Computed values

crystal, symmetry, system, method, remark, result
L10 PdZn, -, -1.6% strain applied along the [001] axis, rVV10, without LO-TO splitting, highest phonon wavenumber at q = 0 (without LO–TO splitting) 194 cm^-1
MnP-type PtGe, Pnma, -0.8% biaxial strain in the (001) plane, MACE-MPA-0 (machine-learned potential), -, total energy per atom referenced to zero strain 1.296 meV atom⁻¹; mean in-plane stress (negative in compression) -1.574 GPa